We ran B3LYP on triclinic As12 B1 Cd7 Ga1 P4 Si7 in P1 and found that its theoretical energy gap is 1.5 eV.

When monoclinic Ga5 Li1 S8 in C2 is calculated with HSE06, the theoretical energy gap is 2.8 eV.

We ran HSE06 on SrMgSbF in P4/nmm and found that its theoretical energy gap is 1.7 eV.

We ran DD-RSH-CAM with spin-orbit coupling on GeSi3O in P3 and found that its theoretical energy gap is 1.2 eV.

We ran HSE06 on triclinic Al5 In3 Mg4 S16 in P-1 and found that its theoretical energy gap is 3.2 eV.

When monoclinic As6 Ga1 In5 Te6 Zn6 in Pm is calculated with G0W0 with spin-orbit coupling, the theoretical energy gap is 1.2 eV.

We ran r2SCAN on BaRu6O12 in P4/n and found that its theoretical energy gap is 0.0 eV.

We ran evGW0 on tetragonal La4 O4 Se1 Te1 in P4/mmm and found that its theoretical energy gap is 3.7 eV.

We ran r2SCAN+U+rVV10 on tetragonal Mo1 O4 Pb1 Sb1 in P42/m and found that its theoretical energy gap is 1.3 eV.

When monoclinic Cl8 F1 Gd1 La23 O31 in Cm is calculated with HSE06, the theoretical energy gap is 1.1 eV.

When orthorhombic magnesium telluride in Cmcm is calculated with HSE06+D3, the theoretical energy gap is 2.9 eV. When MgTe (phase not stated) is measured, the band gap is 3.49 eV.

When orthorhombic Al1 Ga1 Mg1 O4 in Imma is calculated with HSE06, the theoretical energy gap is 5.5 eV.

When monoclinic Mg3 N6 W2 in C2/m is calculated with HSE06, the theoretical energy gap is 2.0 eV.

When Al6Ge5 in R-3c is calculated with HSE06, the theoretical energy gap is 0.8 eV.

When Sc4Zr3MoN8 in R-3m is calculated with r2SCAN, the theoretical energy gap is 0.0 eV.

We ran r2SCAN on HfTiW4Au2 in Pmma and found that its theoretical energy gap is 0.0 eV.

We ran PBEsol on monoclinic Mg1 N5 Y1 Zr3 in C2/m and found that its theoretical energy gap is 0.0 eV.

When monoclinic S9 V5 in C2/m is calculated with HSE06, the theoretical energy gap is 0.0 eV.

We ran HSE06 on cubic Fe4 Ga1 S8 in F-43m and found that its theoretical energy gap is 0.0 eV.

We ran an optimally tuned hybrid on alpha-AlF3 in R-3c and found that its theoretical energy gap is 14.5 eV. Experimentally, it has a band gap of 11.0 eV (approximate value).

We ran HSE06 on rhombohedral Al4 Cr10 O21 in R3 and found that its theoretical energy gap is 4.8 eV.

We ran HSE06 on monoclinic Al4 Ge1 O8 in C2/m and found that its theoretical energy gap is 6.0 eV.

When hexagonal Na1 P1 Zn1 in P63/mmc is calculated with HSE06, the theoretical energy gap is 2.0 eV.

When monoclinic Cd1 Mg1 P2 Sr1 in P21/m is calculated with r2SCAN, the theoretical energy gap is 1.6 eV.

When Cu2CdSnTe4 in I-42m is calculated with HSE06, the theoretical energy gap is 0.7 eV.

We ran HSE06 on type-I clathrate germanium and found that its theoretical energy gap is 1.9 eV.

When trigonal Se3 Te1 W2 in P-3m1 is calculated with HSE06, the theoretical energy gap is 0.8 eV.

When hexagonal B3 O6 Sc1 in P63/m is calculated with HSE06, the theoretical energy gap is 5.8 eV.

When hexagonal P2 Si2 W1 in P63/mmc is calculated with HSE06, the theoretical energy gap is 0.6 eV.

We ran HSE06 on GdWO4Cl in C2/m and found that its theoretical energy gap is 4.6 eV.

When monoclinic Ca7 Cu16 Ni1 O32 in P2 is calculated with HSEsol, the theoretical energy gap is 2.2 eV.

When rhombohedral Lu16 Ni1 O56 Ti15 in R-3m is calculated with HSE06, the theoretical energy gap is 3.0 eV.